Computed values

crystal; symmetry; system; functional; remark; result
interstitial O in amorphous In-Zn-O with an In/Zn atomic ratio of 1/1; -; at a site where it rests at charge 0 as a peroxide ion, with O bonded to Zn at 1.99 Å, In at 2.13 Å, Zn at 2.46 Å, and O bonded to Zn at 1.94 Å, In at 2.42 Å; HSE; "a learned potential made the glass; not checked against measurements, and a related check on crystals missed; a single hole may be bound too weakly; one site in one model; a lower form of another sort isn't counted"; "transition level ε(-1/0) measured down from the CBM 0.43 eV; transition level ε(-1/0) measured from the VBM 1.45 eV"
interstitial O in amorphous Ga-Zn-O with an Ga/Zn atomic ratio of 1/2; -; site adopting a peroxide structure at charge 0, where one O sits 1.94 and 1.94 Å from two Ga and the other 2.05 and 2.06 Å from two Zn; r²SCAN; "a learned potential made the glass; not checked against measurements, and a related check on crystals missed; a single hole may be bound too weakly; one site in one model; the holes would rather be in the valence band"; "transition level ε(-1/0) measured down from the CBM 1.61 eV; transition level ε(-1/0) measured from the VBM -0.03 eV"
oxygen interstitial in a-In₂O₃; -; site hosting a peroxo group at defect charge 0, one O bound to two In (2.16, 2.22 Å) and the other to three In (2.11, 2.33, 2.53 Å); HSE06 (relaxed in HSE06); "a learned potential made the glass; not checked against measurements, and a related check on crystals missed; one site in one model"; "transition level ε(-1/0) measured down from the CBM 0.40 eV; transition level ε(-2/-1) measured down from the CBM 1.01 eV; transition level ε(-2/0) measured from the VBM 1.37 eV; transition level ε(-1/0) measured from the VBM 1.67 eV; transition level ε(-2/-1) measured from the VBM 1.07 eV"
interstitial H in amorphous In-Mg-O with an In/Mg atomic ratio of 5/1; -; average over samples; HSE06 (relaxed in HSE06); "a learned potential made the glass; not checked against measurements; the RPA puts such levels lower in energy; some of its traps are shallow in r2SCAN, and may ionise in a larger cell"; Ec − E(+1/-1), lowest-energy site for each charge state -0.89 eV
interstitial H in amorphous In-W-O with an In/W atomic ratio of 5/1; -; mean value over the sites; DD-PBE0; "a learned potential made the glass; not checked against measurements; single trapped electrons weren't searched, and may be lower in hybrids"; "transition level ε(-1/+1) measured down from the CBM -0.01 eV; depth of the ε(+1/-1) transition level below the CBM, after any downhill hop at each charge 0.00 eV; level depth EC − ε(+1/-1) with charge -1 limited to the hydride form -0.41 eV"
interstitial H in amorphous In-Sn-Zn-O with an In:Sn:Zn atomic ratio of 3:1:2; -; 145-atom cell, configuration 3; HISS; "a learned potential made the glass; not checked against measurements"; "depth of the (+1/-1) level below the conduction band edge with each charge state at its most stable site and only the hydride counted at -1 -0.90 eV; Ec − E(+1/-1), lowest-energy site for each charge state -0.44 eV"
interstitial O in amorphous In-Ga-Zn oxide (In:Ga:Zn = 3:1:1); -; at a site where it rests at charge 0 as a peroxide ion, with O bonded to Zn at 1.99 Å, In at 2.18 Å, and O bonded to In at 2.15 Å, In at 2.24 Å, In at 2.64 Å; DD-PBE0; "a learned potential made the glass; not checked against measurements, and a related check on crystals missed; a single hole may be bound too weakly; one site in one model"; "transition level ε(-1/0) measured down from the CBM 0.28 eV; transition level ε(-1/0) measured from the VBM 2.69 eV"
amorphous gallium zinc oxide (1:5 Ga:Zn) with one O replaced by N; -; on a fourfold-coordinated O site with Zn neighbors at 1.85, 1.94, 2.02 and 2.44 Å in the defect-free host; HSE06 (relaxed in HSE06); "a learned potential made the glass; not checked against measurements, and a related check on crystals missed; one site in one model; includes a lasting rearrangement of the glass"; "transition level ε(0/+1) measured down from the CBM 0.70 eV; transition level ε(0/+1) measured from the VBM 1.87 eV"
F_O defect in a-In-Ga-Zn-O with a cation ratio of In:Ga:Zn = 2:2:1; -; at an O position whose bonds measured 1.98 and 1.99 Å to Zn and 2.13 and 2.33 Å to In before the defect was created; DD-PBE0; "a learned potential made the glass; not checked against measurements; one site in one model; includes a lasting rearrangement of the glass"; transition level ε(-1/+1) measured down from the CBM 0.15 eV
interstitial H in amorphous In-Hf-O with an In/Hf atomic ratio of 5/1; -; 155-atom cell, configuration 2; HISS; "a learned potential made the glass; not checked against measurements"; "depth of the (+1/-1) level below the conduction band edge with each charge state at its most stable site and only the hydride counted at -1 -0.62 eV; Ec − E(+1/-1), lowest-energy site for each charge state -0.53 eV"
ordered Ge₀.₂₅Si₀.₇₅; P4̄m2, No. 115; substitutional fluorine on the germanium site, chemically ordered alloy; HSE; this method missed its lab check; transition level ε(0/+1) measured down from the CBM 0.62 eV
oxygen vacancy in amorphous indium–magnesium–zinc oxide (In:Mg:Zn atomic ratio 3:1:2); -; mean value over the sites; DD-PBE0; "a learned potential made the glass; not checked against measurements; leaves out sites that trap nothing, so probably too deep for the whole film; some of its traps are shallow in r2SCAN, and may ionise in a larger cell"; "transition level ε(0/+2) measured down from the CBM -0.03 eV; depth of the ε(+2/0) transition level below the CBM, after any downhill hop at each charge -0.16 eV; thermodynamic +2/0 transition level measured down from the CBM, both charges on a single site 0.18 eV"
interstitial H in amorphous In-Al-Zn-O with an In:Al:Zn atomic ratio of 3:1:2; -; 154-atom cell, configuration 6; r²SCAN; "a learned potential made the glass; not checked against measurements; the RPA puts such levels lower in energy; the trap may ionise in a larger cell"; Ec − E(+1/-1), lowest-energy site for each charge state -0.66 eV
oxygen vacancy in amorphous indium–tungsten–zinc oxide (In:W:Zn atomic ratio 3:1:2); -; mean value over the sites; HISS; "a learned potential made the glass; not checked against measurements; single trapped electrons weren't searched, and may be lower in hybrids; at some sites another trap is over 1 eV lower"; thermodynamic +2/0 transition level measured down from the CBM, both charges on a single site 0.77 eV
ferroelectric LN; R3c, No. 161; substitutional boron on the oxygen site; HSE; the host's gap is unsure; "transition level ε(+2/+3) measured down from the CBM 0.73 eV; transition level ε(-1/+2) measured down from the CBM 0.65 eV; transition level ε(-3/-1) measured down from the CBM 0.38 eV"
B-Nb2O5; C2/c; interstitial Ta; HSE; "not converged with the cell's size; a lower state may be missing; spin-orbit coupling matters here, and is left out; less sure for a partly filled d or f shell; a charge may not be stable; the host's gap is unsure; the guest may have taken a host atom's site; this method missed its lab check"; transition level ε(+1/+2) measured down from the CBM 0.48 eV
3R-MoS2; R3m; Fe on Mo's site; DD-RSH-CAM; "less sure for a partly filled d or f shell; a charge may not be stable; this method missed its lab check"; transition level ε(-3/-2) measured down from the CBM 0.12 eV
O_i in low-density a-InGaZnO₄ (ρ = 5.53 g/cm³); -; at a site where it rests at charge 0 as a peroxide ion, with O bonded to Zn at 2.00 Å, In at 2.16 Å, and O bonded to Zn at 2.06 Å, Zn at 2.11 Å, In at 2.28 Å; r²SCAN; "a learned potential made the glass; not checked against measurements, and a related check on crystals missed; a single hole may be bound too weakly; one site in one model; includes a lasting rearrangement of the glass"; "transition level ε(-2/-1) measured down from the CBM 1.05 eV; transition level ε(-2/-1) measured from the VBM 0.34 eV"
interstitial O in amorphous In-Zn-O with an In/Zn atomic ratio of 5/1; -; at a site where it relaxes in charge state 0 to a peroxide ion, with O–In bonds of 2.19, 2.20 and 2.64 Å on one O and 2.13 and 2.29 Å on the other; HSE; "a learned potential made the glass; not checked against measurements, and a related check on crystals missed; a single hole may be bound too weakly; one site in one model; a lower form of another sort isn't counted"; "transition level ε(-2/-1) measured down from the CBM 0.96 eV; transition level ε(-2/-1) measured from the VBM 0.95 eV"
one F atom replacing one O atom in a-Ga₂O₃; -; mean value over the sites; r²SCAN; "a learned potential made the glass; not checked against measurements"; transition level ε(-1/+1) measured down from the CBM -0.25 eV
interstitial H in amorphous In-Ga-Mg oxide (In:Ga:Mg = 1:1:1); -; 154-atom sample no. 5; HSE06 (relaxed in HSE06); "a learned potential made the glass; not checked against measurements; the RPA puts such levels lower in energy"; "depth of the (+1/-1) level below the conduction band edge with each charge state at its most stable site and only the hydride counted at -1 -0.79 eV; Ec − E(+1/-1), lowest-energy site for each charge state -0.43 eV"
free-standing hexagonal BN monolayer with one N atom replaced by Ag; -; -; HSE; "the electrons may not be bound; the conduction band edge is a weakly bound state; such values missed their lab check"; transition level ε(-1/0) measured down from the CBM 0.47 eV
quartz-type germanium oxide; -; interstitial molybdenum atom; r2SCAN with HSE06 band edges; "a lower state may be missing; less sure for a partly filled d or f shell; the host's gap may be too narrow"; transition level ε(0/+1) measured down from the CBM 1.24 eV
O-site vacancy in 1:2 In:Zn amorphous oxide (cation atomic ratio); -; mean value over the sites; HISS; "a learned potential made the glass; not checked against measurements; leaves out sites that trap nothing, so probably too deep for the whole film; some of its traps are shallow in r2SCAN, and may ionise in a larger cell"; transition level ε(0/+2) measured down from the CBM 0.01 eV
tungstic oxide; P2₁/c, No. 14; substitutional antimony on the tungsten site; HSE; "the host's gap is unsure; not checked against measurements"; transition level ε(-2/-1) measured down from the CBM 0.36 eV
interstitial H in amorphous In-Sn-Zn-O with an In:Sn:Zn atomic ratio of 4:1:1; -; 150-atom cell, configuration 5; HSE06 (relaxed in HSE06); "a learned potential made the glass; not checked against measurements; the RPA puts such levels lower in energy"; "depth of the (+1/-1) level below the conduction band edge with each charge state at its most stable site and only the hydride counted at -1 -1.32 eV; Ec − E(+1/-1), lowest-energy site for each charge state -0.90 eV"
amorphous indium gallium oxide (2:1 In:Ga) with one O replaced by Cl; -; at the oxygen site bound to gallium at 1.86 and 1.94 Å and to indium at 2.26 Å before defect formation; HISS; "a learned potential made the glass; not checked against measurements; one site in one model; one of its charges may have a lower form; includes a lasting rearrangement of the glass"; transition level ε(-1/+1) measured down from the CBM -0.49 eV
interstitial H in amorphous In-Ga-Sn-O with an In:Ga:Sn atomic ratio of 1:1:1; -; mean value over the sites; DD-PBE0; "a learned potential made the glass; not checked against measurements; some of its traps are shallow in r2SCAN, and may ionise in a larger cell"; "transition level ε(-1/+1) measured down from the CBM -0.29 eV; depth of the ε(+1/-1) transition level below the CBM, after any downhill hop at each charge -0.30 eV"
self-trapped holes (a peroxide at charge +2) in amorphous Ga-Zn oxide (Ga:Zn = 1:1); -; on atoms within a few Å of an O site at the top of the valence band, originally bonded to Ga at 1.99 Å, Zn at 2.00 Å, Zn at 2.04 Å, Ga at 2.05 Å; DD-PBE0; "a learned potential made the glass; not checked against measurements, and a related check on crystals missed; one site in one model"; "transition level ε(0/+2) measured down from the CBM 2.59 eV; transition level ε(0/+2) measured from the VBM 1.51 eV"
self-trapped holes (a peroxide at charge +2) in amorphous Ga-Zn oxide (Ga:Zn = 2:1); -; localized within a few Å of an O site at the valence band maximum, originally coordinated by one Ga (1.82 Å) and two Zn (1.85, 1.91 Å); HISS; "a learned potential made the glass; not checked against measurements, and a related check on crystals missed; one site in one model"; "transition level ε(0/+2) measured down from the CBM 2.91 eV; transition level ε(0/+2) measured from the VBM 1.20 eV"
sinoite (disilicon dinitride oxide); -; substitutional tin on the silicon site; DD-RSH-CAM; "a charge may not be stable; the carriers may be the host's own; the host's gap may be too wide"; transition level ε(-4/-2) measured down from the CBM 0.27 eV
amorphous gallium zinc oxide (5:1 Ga:Zn) with one O replaced by Cl; -; mean value over the sites; DD-PBE0; "a learned potential made the glass; not checked against measurements"; transition level ε(-1/+1) measured down from the CBM 0.52 eV